With optB88-vdW//rev-vdW-DF2, we obtain for cyclo[C(CHCH₂)CHCHCHCHCH](ads) + O(ads) → cyclo[C(CHCH)CHCHCHCHCH](ads) + OH(ads) on Ru(101̄1) (remark: the same calculation in rev-vdW-DF2 missed its lab check) an activation barrier with respect to the separately adsorbed reactants of 1.47 eV.